compound; space group; case; method; calculated lowest direct bandgap [eV]; expt.
Li2ClI; #122; ε_biax = +3% in the (001) plane; mBJ; 6.307; -
BiInAg2Cl6; #146; in the Na2InBiCl6 lattice; DD-RSH-CAM; 4.668; -
BaAs2P; #12; -; ωB97X; 5.697; -
zinc-blende GaSb; F-43m; -; SCAN0; 1.414; band gap 0.68 eV (zinc-blende, direct)